Compound  Space group  System  Theory  Remark  log₁₀(N_vac/N_host) for a trapped H fraction of 0.5 at T = 100 °C  log₁₀(N_vac/N_host) for a trapped H fraction of 0.5 at T = 400 °C  log₁₀(N_vac/N_host) for a trapped H fraction of 0.5 at T = 800 °C
IrAl  Pm-3m  H trapped at a vacancy of Ir  DFT (r2SCAN)  not checked against measurements; the real crystal is probably full of vacancies, unlike this ideal one  -13.5  -7.7  -5.0
Ti  P63/mmc  H trapped at a vacancy  DFT (r2SCAN)  not checked against measurements  -4.4  -2.7  -1.9
cubic TiN  #225  H bound to the Ti vacancy  RPBE on rescaled r2SCAN geometries  not checked against measurements  -24.6  -13.9  -8.9
hexagonal V2AlC  #194  H bound to the Al vacancy  r2SCAN+rVV10 on rescaled r2SCAN geometries  not checked against measurements  -15.0  -8.5  -5.4
hexagonal MoC  #187  H bound to the Mo vacancy  PBEsol on rescaled r2SCAN geometries  not checked against measurements  -14.3  -8.4  -5.7
W  Im-3m  H trapped at a vacancy  r2SCAN+rVV10 on rescaled r2SCAN geometries  not checked against measurements; it has a very soft mode at the vacancy, so its vibrations are rough  -20.0  -11.5  -7.7
cubic V  #229  vacancy-trapped hydrogen  r2SCAN+rVV10 on rescaled r2SCAN geometries  not checked against measurements; run without spin, though r2SCAN would give the crystal moments  -5.5  -3.2  -2.1
tetragonal Ti2CN  #141  H bound to the Ti vacancy  PBEsol on rescaled r2SCAN geometries  not checked against measurements  -26.2  -14.6  -9.3
hexagonal VSi2  #180  H bound to the Si vacancy  PBEsol on rescaled r2SCAN geometries  not checked against measurements  -15.0  -8.6  -5.7
cubic Mo3Si  #223  H bound to the Mo vacancy  PBEsol on rescaled r2SCAN geometries  not checked against measurements  -15.4  -8.6  -5.4
cubic Co  #225  vacancy-trapped hydrogen, ferromagnetic  PBEsol on rescaled RPBE geometries  not checked against measurements  -4.7  -3.0  -2.3
cubic RhAl  #221  H bound to the Rh vacancy  DFT (r2SCAN)  not checked against measurements  -11.9  -6.6  -4.2
cubic HfN  #225  H bound to the N vacancy  PBEsol on rescaled r2SCAN geometries  not checked against measurements  -25.8  -14.5  -9.4
tetragonal TiAlN2  #141  H bound to the Ti vacancy  RPBE on rescaled r2SCAN geometries  not checked against measurements; the lone vacancy reconstructs, with one Al atom moved from its own site to a site of Ti  -26.6  -14.6  -9.0
Ti2AlC  P63/mmc  H trapped at a vacancy of C  RPBE on rescaled r2SCAN geometries  not checked against measurements  -6.9  -3.9  -2.5
Nb2N  P-31m  H trapped at a vacancy of N, the lowest of the inequivalent N sites  DFT (r2SCAN)  not checked against measurements  -8.8  -5.1  -3.4
hexagonal Re  #194  vacancy-trapped hydrogen  DFT (r2SCAN)  not checked against measurements  -5.4  -3.0  -1.9
hexagonal Ta2AlC  #194  H bound to the C vacancy  RPBE on rescaled r2SCAN geometries  not checked against measurements  -12.7  -7.2  -4.6
TaN  P-6m2  H trapped at a vacancy of Ta  PBEsol on rescaled r2SCAN geometries  not checked against measurements  -18.1  -10.4  -6.8
RuTi  Pm-3m  H trapped at a vacancy of Ti  PBEsol on rescaled r2SCAN geometries  not checked against measurements; it has a very soft mode at the vacancy, so its vibrations are rough  -14.0  -8.0  -5.3
orthorhombic IrSi  #62  H bound to the Ir vacancy  DFT (r2SCAN)  not checked against measurements  -9.1  -4.9  -3.0
cubic Mo3Al  #223  H bound to the Mo vacancy  PBEsol on rescaled r2SCAN geometries  not checked against measurements  -11.9  -6.7  -4.3
cubic ZrN  #225  H bound to the N vacancy  RPBE on rescaled r2SCAN geometries  not checked against measurements  -26.1  -14.6  -9.4
Ti2AlN  P63/mmc  H trapped at a vacancy of N  PBEsol on rescaled r2SCAN geometries  not checked against measurements  -14.1  -7.9  -5.0